Task: estimate the DFT-r2SCAN result for Al2MnTa (P4mm, tetragonal).
Answer: distance between the nearest manganese and aluminum atoms 2.55 angstrom, distance between the nearest tantalum and manganese atoms 2.59 angstrom and nearest-neighbour Al–Al distance 2.71 angstrom

Task: estimate the r2SCAN+rVV10 result for IrSe2F (R3m, rhombohedral).
Answer: Bader volume averaged over Ir sites 18.4 Å^3, Bader volume averaged over Se sites 22.1 Å^3 and Bader volume averaged over F sites 17.7 Å^3

Task: estimate the DFT-r2SCAN result for AlMgRbS3 (Cmcm, orthorhombic).
Answer: Bader volume averaged over Rb sites 28.4 Å^3, Bader volume averaged over Mg sites 5.8 Å^3, Bader volume averaged over Al sites 5.0 Å^3 and Bader volume averaged over S sites 35.4 Å^3

Q: What does r2SCAN+rVV10 give for AgCe2KSe4 (Cmcm, orthorhombic)?
A: The distance between the nearest silver and selenium atoms is 2.62 angstrom, the distance between the nearest cerium and selenium atoms is 2.97 angstrom and the distance between the nearest potassium and selenium atoms is 3.25 angstrom.

Task: estimate the r2SCAN+rVV10 result for La4PSeS2 (P2/m, monoclinic).
Answer: lightness in the CIE L*a*b* color space 41, color coordinate a* 4, colour coordinate b* -21 and chroma C* 22

Experimentally, KIO3 (P1) has an optical gap of 4.02 eV (single crystal, 298 K, optical absorption edge).
Q: What does DFT-HSE06 give for KIO3 (R3c)?
A: The theoretical electronic band gap is 4.08 eV.

Task: estimate the r2SCAN+rVV10 shifted to the HSE06 gap result for Y2ErCs3S6 (C2/m, monoclinic).
Answer: refractive index extrapolated to infinite wavelength 2.17, high-frequency dielectric constant ε_∞ 4.70, refractive index at a wavelength of 589 nm 2.26, double refraction at long wavelengths 0.048, double refraction for 589 nm light 0.060 and Abbe number 16

Q: What does DFT-r2SCAN give for In3Pt2Zr3 (P-62m, hexagonal)?
A: The number of 4d electrons per zirconium atom in filled states is 3.0, the E_F-referenced center of mass of the occupied Zr 4d partial DOS is -2.74 eV, the number of 5d electrons per platinum atom in filled states is 8.8, the E_F-referenced center of mass of the occupied Pt 5d partial DOS is -4.29 eV, the number of 5s electrons per indium atom in filled states is 1.1 and the E_F-referenced center of mass of the occupied In 5s partial DOS is -6.28 eV.

Q: What does DFT-r2SCAN give for barytocalcite barium calcium carbonate?
A: The V_zz(Ba) is 5.32 ×10²¹ V/m², the quadrupole asymmetry parameter for barium is 0.85, the magnitude of the Ba quadrupole coupling constant is 30.4 MHz, the highest NQR transition frequency for Ba is 16.9 MHz, the V_zz(Ca) is 0.99 ×10²¹ V/m² and the quadrupole asymmetry parameter for calcium is 0.35.

Task: estimate the r2SCAN+rVV10 result for ZnAgCsCl5 (C2/c, monoclinic).
Answer: energy above the convex hull 59 meV/atom, cohesive energy (E_coh) 2.88 eV atom⁻¹ and D_calc 3.49 g/cm³

Task: estimate the DFT-r2SCAN result for Hf4MgN5 (I4/m, tetragonal).
Answer: unscreened intraband plasma energy 6.25 eV, smallest principal Drude plasma energy ħω_p 5.31 eV, position of the lowest plasmon resonance 3.04 eV, transparency bandwidth above the plasmon resonance 0.80 eV, plasmonic quality factor −ε_1/ε_2 at 633 nm 1.9 and solar-weighted absorptance of an optically thick sample 30 %

Q: What does DFT-r2SCAN give for Ga3Co2Zr (P6/mmm, hexagonal)?
A: The Bader volume averaged over Zr sites is 15.5 Å^3, the Bader volume averaged over Co sites is 13.6 Å^3 and the Bader volume averaged over Ga sites is 14.4 Å^3.

Q: What does DFT-r2SCAN give for Rh3RuHf4 (P4/mmm, tetragonal)?
A: The Bader volume averaged over Hf sites is 13.2 Å^3, the Bader volume averaged over Ru sites is 21.3 Å^3 and the Bader volume averaged over Rh sites is 21.0 Å^3.

Q: What does DFT-r2SCAN give for Al4ZnY5 (P4/mmm, tetragonal)?
A: The number of 4d electrons per yttrium atom in filled states is 2.3, the E_F-referenced center of mass of the occupied Y 4d partial DOS is -2.00 eV, the number of 3d electrons per zinc atom in filled states is 9.9, the E_F-referenced center of mass of the occupied Zn 3d partial DOS is -7.21 eV, the number of 3p electrons per aluminum atom in filled states is 2.2 and the E_F-referenced center of mass of the occupied Al 3p partial DOS is -2.16 eV.

Task: estimate the DFT-HSE06 result for RhTb6Br10 (P-1, triclinic) (remark: 4f levels left out).
Answer: theoretical minimum direct energy gap 0.53 eV

Q: What does DFT-r2SCAN give for Co3Ge (Cmcm)?
A: The average interband ε₂ between 800 and 2500 nm is 32.

Q: What does DFT-r2SCAN give for AuPd3Fe (C2/c, monoclinic)?
A: The Fe 3d PDOS at E_F (states/eV/Fe atom) is 0.85, the Pd 4d PDOS at E_F (states/eV/Pd atom) is 0.39 and the Au 5d PDOS at E_F (states/eV/Au atom) is 0.15.

Task: estimate the DFT-r2SCAN result for L10 PtCo (P4/mmm, tetragonal).
Answer: Bader volume averaged over Co sites 10.0 Å^3 and Bader volume averaged over Pt sites 16.7 Å^3

Q: What does DFT-r2SCAN give for LiPuO6P (P-1, triclinic)?
A: The theoretical electronic band gap is 1.50 eV.

Q: What does DFT-HSE06 give for RbScSe2O8 (P-3, trigonal)?
A: The theoretical minimum direct energy gap is 6.33 eV and the theoretical electronic band gap E_g with SOC included is 6.26 eV.

Task: estimate the DFT-r2SCAN result for In5Ca (Immm, orthorhombic).
Answer: average volume per atom 26.1 Å³/atom

Task: estimate the DFT-r2SCAN result for Pb2Sc4N (I4/mmm, tetragonal).
Answer: number of 3d electrons per scandium atom in filled states 1.7, E_F-referenced center of mass of the occupied Sc 3d partial DOS -2.41 eV, number of 6s electrons per lead atom in filled states 1.5, E_F-referenced center of mass of the occupied Pb 6s partial DOS -9.28 eV, number of 6p electrons per lead atom in filled states 3.4 and E_F-referenced center of mass of the occupied Pb 6p partial DOS -2.39 eV

Q: What does DFT-r2SCAN give for Ga2Au7CuSb2 (I4/mmm, tetragonal)?
A: The average volume per atom is 20.7 Å³/atom.

Task: estimate the DFT-r2SCAN result for Zn2Pd2MgBa (P-3m1, trigonal).
Answer: average net Bader charge per Ba atom 1.24 e, average net Bader charge per Mg atom 1.57 e, average net Bader charge per Pd atom -1.25 e and average net Bader charge per Zn atom -0.15 e

Task: estimate the DFT-r2SCAN result for InPd4Ca5 (P4/mmm, tetragonal).
Answer: number of 4d electrons per palladium atom in filled states 9.7, E_F-referenced center of mass of the occupied Pd 4d partial DOS -2.76 eV, number of 5s electrons per indium atom in filled states 1.5, E_F-referenced center of mass of the occupied In 5s partial DOS -5.20 eV, number of 5p electrons per indium atom in filled states 2.7 and E_F-referenced center of mass of the occupied In 5p partial DOS -1.62 eV

Q: What does DFT-r2SCAN give for Ir5CoTa2 (Amm2, orthorhombic)?
A: The magnitude of the spin contribution to the cobalt magnetic moment in the presence of SOC is 1.55 μ_B.

Task: estimate the DFT-r2SCAN result for Au2Pd4La (I4/mmm, tetragonal).
Answer: number of 5d electrons per gold atom in filled states 9.7 and E_F-referenced center of mass of the occupied Au 5d partial DOS -4.42 eV

Task: estimate the DFT-r2SCAN result for Mn2CsP2 (I4/mmm, tetragonal).
Answer: modulus of rigidity 23.3 GPa, modulus of elasticity 55.8 GPa, ν 0.20, D_calc 4.16 g/cm³, K 30.2 GPa and universal anisotropic index 0.62

Task: estimate the r2SCAN+rVV10 result for magnesium indium selenide (P-1, triclinic).
Answer: density-of-states mass m_d* for holes 5.5 mₑ, 300 K effective density of valence-band states N_V 3.3e+20 cm⁻³ and energy separation ΔE to the next valence band 0.00 eV

Q: What does r2SCAN+U give for ScNi2PbO6 (R3, rhombohedral)?
A: The average volume per atom is 11.0 Å³/atom.

Task: estimate the r2SCAN+rVV10 result for Rb4PbU3S12 (Im-3m).
Answer: V_zz(Rb) 0.88 ×10²¹ V/m², quadrupole asymmetry parameter for rubidium 0.00, magnitude of the Rb quadrupole coupling constant 2.83 MHz, highest NQR transition frequency for Rb 1.42 MHz and V_zz(Pb) 0.00 ×10²¹ V/m²

Q: What does r2SCAN+U give for Co5Sr6O15 (C2, monoclinic)?
A: The elastic constant C11 is 231 GPa, the elastic constant C12 is 58.4 GPa, the elastic constant C13 is 97.6 GPa, the elastic constant C22 is 185 GPa, the elastic constant C23 is 66.7 GPa and the elastic constant C33 is 179 GPa.